Calculated properties

TaW$_2$N$_3$ (space group P-6m2), neutral V$_{N}$ center (next to 3 Ta and 3 W), periodic cell with 24 atoms by LDA => N(E) within ~0.4 eV of E$_F$ 0.394 states/eV per atom
Ba$_2$SnO$_4$ (space group I4/mmm), (001) surface plane, d$_{slab}$ = 13.4 Å by GGA-PBEsol (remark: doubtful: it includes the strain energy of another functional's geometry) => surface energy per unit area 0.55 J/m²
Bi$_3$SbTe$_6$ (space group Pm), 2D form, N = 3 layers by PBE+D3(BJ) (remark: doubtful) => ionisation energy 4.87 eV
HfTi$_2$N$_3$ (space group C2/c) by LDA => N(E) within ~0.4 eV of E$_F$ 0.390 states/eV per atom
Al$_4$SiO$_8$ (space group C2/m) by MACE-MPA-0 (machine-learned potential) => Hill shear modulus 107.3 GPa, Hill-averaged Young's modulus 270.2 GPa, ν$_H$ 0.259, polycrystalline P-wave velocity 9.795 km/s, transverse acoustic velocity v$_T$ in polycrystalline form 5.584 km/s, Θ$_D$ (elastic) 863.4 K
defect chalcopyrite HgGa$_2$Se$_4$, neutral V$_{Ga}$ center (site 2 of 2), periodic cell with 35 atoms by GGA-PBEsol => total spin moment per cell 0.998 μ_B, largest single-site spin moment (m$_{max}$) 0.125 μ_B
Sn$_2$Si$_2$GeC$_3$ (space group R3m) by GGA-PBE => density 5.240 g/cc, avg. NN distance r$_{NN}$ 2.061 Å, length of lattice vector a 3.230 Å, unit-cell edge length c 42.32 Å, average distance d$_{avg}$ from Ge to the 4 nearest atoms 3.049 Å, average distance d$_{avg}$ from C to the 4 nearest atoms 2.028 Å
CuSnO$_2$ (space group P4mm) by rev-vdW-DF2 => enthalpy of formation -0.96 eV per atom
TaNb$_3$P$_4$ (space group C2) by r²SCAN => ΔH$_{mix}$ relative to NbP (I41md) and TaP (I41md) -1.305 meV per atom
HT-clinoenstatite MgSiO$_3$, (001) surface plane, d$_{slab}$ = 7.4 Å by GGA-PBE => avg. NN distance r$_{NN}$ 1.696 Å, distance between the top and bottom atomic planes of the slab 6.173 Å, minimum nearest-neighbour distance 1.543 Å
D019 MoCo$_3$, Fe$_{Co}$ center, substitution level 1/18 by GGA-PBE => substitution energy 0.12 eV
1T-TiS$_2$, neutral V$_{Ti}$ center, +3% biaxial strain in the (0001) plane, 27-atom supercell by GFN1-xTB (tight binding) (remark: doubtful: it relaxed to a cell whose proportions differ from the given one's by over 8%) => N(E) within ~0.4 eV of E$_F$ 0.582 states/eV per atom
ZrTi$_2$N$_2$O (space group I4mm), (110) surface plane, d$_{slab}$ = 4.4 Å by GGA-PBEsol => workfunction 2.58 eV
alpha-Bi2Pd (space group C2/m), (010) surface, 4.3 Å film by PW91 => workfunction 3.89 eV
HfGeSi$_4$N$_8$ (space group Pm) by GGA-PBEsol => hole effective mass m$_h$* harmonically averaged over directions 1.263 m_e
Pd4S (space group P-421c), (001) surface, 11.1 Å film by rev-vdW-DF2 => theoretical band gap E$_g$ 0.00 eV